[r2SCAN molecular dynamics] clean (100) surface of TiN, one impact of a neutral 25 eV Kr atom, normal incidence, on a line 1.08 Å from N at the top and 1.12 Å from Ti 0.2 Å below the top, slab at 0 K, depth measured down from the highest host atom, negative above it (remark: one trajectory, not a mean): distance from the projectile to its nearest atom (at 1.3 fs) = 4.19 Å, distance from the projectile to its nearest atom (at 9.8 fs) = 3.57 Å, distance from the projectile to its nearest atom (at 18.4 fs) = 2.96 Å, distance from the projectile to its nearest atom (at 27.1 fs) = 2.41 Å, distance from the projectile to its nearest atom (at 36.4 fs) = 2.01 Å, distance from the projectile to its nearest atom (at 43.3 fs) = 1.86 Å
[DD-r2SCAN] c-Si, Na–C defect pair (Na_i–C_Si), M_tot = 1 μ_B at q = 0, M_tot = 0 μ_B at q = -1 (remark: one charge is never the lowest (negative U); the pair isn't bound at some charges; such values missed their lab check): vertical emission energy if radiative (electron capture at charge 0) = 0.19 eV, vertical photoionization energy (electron release from charge -1) = 0.56 eV, vertical emission energy if radiative (hole capture at charge -1) = 0.59 eV, vertical photoionization energy (hole release from charge 0) = 0.96 eV
[ωB97M-V//ωB97X-D3(BJ)] homogeneous gas reaction in which HfI4 and Zn(C2H5)2 swap ligands to yield Hf(C2H5)I3 and Zn(C2H5)I (remark: not checked against measurements): reaction enthalpy at 298 K = -14.7 kJ/mol, Gibbs energy of reaction at 100 °C and 1 bar = -21.8 kJ/mol, Gibbs energy of reaction at 200 °C and 1 bar = -24.2 kJ/mol, Gibbs energy of reaction at 300 °C and 1 bar = -26.6 kJ/mol, Gibbs energy of reaction at 400 °C and 1 bar = -29.2 kJ/mol
[PBEsol on r2SCAN geometries] Zn substituted at the Ti position in non-crystalline TiSi, average over sites (remark: not checked against measurements; a learned potential made the glass): substitution energy (against bulk Zn and bulk Ti) = 1.37 eV
[r2SCAN meta-GGA] zinc-blende SeZn, N–Li defect pair (N_Se–Li_Zn), lowest-energy configuration for each charge state (remark: the pair may not be bound; not checked against measurements): transition level above valence band (-1/-2) = 0.65 eV, pressure coefficient of the transition level's height above the valence band (-1/-2) = -16 meV/GPa, pressure coefficient of the transition level's depth below the conduction band (-1/-2) = 82 meV/GPa
[r2SCAN on r2SCAN+rVV10 geometries] bare Cu(111), Al atom (bonded to 3 H and N, and to 3 Cu of the surface) of intact adsorbed AlH3(NEtMe2), coverage 1.14 per nm² (remark: at best metastable, as a reacted form is lower): Bader charge of Al (ground state) = 2.18 e, Bader charge of Al (with the core hole, counting its charge) = 1.62 e, adsorbate's gain of Bader electrons with the core hole (which overstates the charge transfer) = 1.08
[PBEsol on r2SCAN geometries] interstitial Ni in amorphous As2Se3, q = +3, midgap Fermi level, mean over the most stable site in each supercell (remark: not checked against measurements; a learned potential made the glass; charge or spin leaves the guest in some cells; the guest binds to a flaw of the glass in some cells): solution energy (against bulk Ni) = 1.49 eV, solution energy (against a free Ni atom) = -3.97 eV
[r2SCAN ΔSCF on r2SCAN+rVV10 geometries] surface-hydroxylated m-HfO2(-111) (2.3 OH_t and 2.3 OH_br per nm²), surface O atom (bonded to H and Hf, and to Al of the adsorbate; 0.3 Å above the adsorbate-free surface's top heavy atom) beside intact adsorbed AlMeCl2, surface concentration Γ = 0.76 nm⁻² (remark: its lab check passed, but had no case like this; a bond of the surface opens): core-level O 1s binding energy (from the vacuum level of the adsorbate-free surface, calibrated to one measured line) = 536.96 eV, core-level O 1s binding-energy shift (relative to the substrate's own line) = 1.76 eV, initial-state part of the O 1s shift (relative to the substrate's own line) = 0.34 eV, final-state (screening) part of the O 1s shift (relative to the substrate's own line) = 1.42 eV
[PBE0-D3(BJ)/SMD//B3LYP-D4 with no outer waters] binding of C6H4O2²⁻ to [Pb(C6H4O2)(H2O)2] in water to give [Pb(C6H4O2)2]²⁻ and 2 H2O, ligand, in any protonation state: catecholate (remark: the same calculation in ωB97M-V/SMD missed its lab check; the method's mean absolute error on like measurements is 10.0 log units): log10 of the binding constant at 25 °C = 13.7
[r2SCAN meta-GGA] melt-quenched amorphous InGaZnO4 (quench rate 3 K/ps), Ga atom (bonded to 4 O; 2.98 Å from the defect) at an O vacancy with one H 2.1 Å away (charge -1; as H on metal; the missing O was bonded to 2 In, 1 Ga and 1 Zn; the metals nearest to the vacant site are In at 1.3 Å, In at 2.1 Å, Ga at 2.3 Å, Zn at 2.7 Å and Ga at 3.4 Å) (remark: such values missed their lab check; a learned potential made the glass; metals trap two of the electrons, and in HSE06 such forms are almost never as stable as charge +1): quadrupole coupling C_Q of ⁷¹Ga = -22.1 MHz, field-gradient asymmetry η = 0.59
[r2SCAN+rVV10] α-cristobalite SiO2(101) with 4.9 single silanols per nm², gain peak (mostly the O-H stretch of weakly hydrogen-bonded OH bonded to Si) in the infrared difference spectrum (after less before, reacting groups only, field normal to the surface, 20 cm-1 line width) of the step O-HfBr3* + H2O → O-HfBr2(OH)* + HBr (earlier: HfBr4 binds at O-H and loses Br as HBr), 1.6 nm² cell (remark: such values missed their lab check in r2SCAN+rVV10; the product may have lower forms): harmonic wavenumber = 3663 cm-1
[PBEsol on HSE06 geometries] wurtzite AlN [P63mc], Ga on Al's site next to Zn on Al's site, charge +1, spin 1, about Cs symmetry, nucleus: Zn with 4 N at 1.92 to 2.15 Å, part of the defect, 2.15 Å from the atom with the most spin: quadrupole coupling eQVzz/h of ⁶⁷Zn = -34.9 MHz, net spin on the atom (in its Voronoi cell) = 0.114 electrons
[HISS] defect complex of an oxygen vacancy and an added fluorine atom near the a-Al2O3/a-SiO2 heterointerface, a-Al2O3 side of interface 1, d = 5.2 Å (remark: one site in one model; shallow levels aren't counted; includes a wider rearrangement of the stack): stable charge with the Fermi level at the VBM of amorphous Al2O3 = 1 e, stable charge with the Fermi level at the CBM of amorphous Al2O3 = -1 e
[HISS] zinc-blende InP [No. 216], In-on-P antisite (In_P), M_tot = 3 μ_B at q = +1, M_tot = 2 μ_B at q = 0 (remark: this method missed its lab check): transition level above valence band (+1/0) = 0.83 eV, transition level below conduction band (+1/0) = 0.90 eV
[DFT-LDA] Y_Mg + V_Mg co-doped rocksalt MgO (4 and 2 per 16 f.u.), 0 K clamped monodomain response, lowest-energy atomic arrangement found, zero-stress geometry in C2, axes apc ≤ bpc ≤ cpc (remark: the same calculation in r2SCAN+rVV10 missed its lab check; r2SCAN+rVV10 misses the rise in permittivity seen in real (Be,Mg)O films): lowest principal static permittivity = 11.0, middle principal static permittivity = 26.0, highest principal static permittivity = 29.3
[PBEsol on HSE06 geometries] Si4O5N2-on-silicon system with (001) substrate orientation, Si dangling bond (backed by two N and one O) with added Cl (charge 0; 2.3 Å into the amorphous Si4O5N2 from the interface; nearest its centre are Cl at 1.0 Å, Si at 1.0 Å and O at 2.0 Å) in a stack (remark: atoms' shifts narrowly missed their lab check; one small model of the interface): initial-state O 1s binding-energy shift caused by the defect (one atom 3.3 Å from the defect's centre, the lower in value of 2 sorts there) = -0.15 eV, initial-state O 1s binding-energy shift caused by the defect (one atom 3.3 Å from the defect's centre, the higher in value of 2 sorts there) = -0.01 eV, initial-state Si 2p binding-energy shift caused by the defect (one atom 3.4 Å from the defect's centre) = -0.02 eV, initial-state O 1s binding-energy shift caused by the defect (one atom 3.4 Å from the defect's centre) = 0.01 eV, initial-state Si 2p binding-energy shift caused by the defect (one atom 3.5 Å from the defect's centre) = -0.03 eV, initial-state O 1s binding-energy shift caused by the defect (one atom 3.6 Å from the defect's centre) = -0.02 eV